DFT results

Q: What does PBEsol give for Ti$_2$VSiC$_4$ in P3m1?
A: The density of states within about 0.2 eV of the Fermi level is 0.455 states/eV per atom.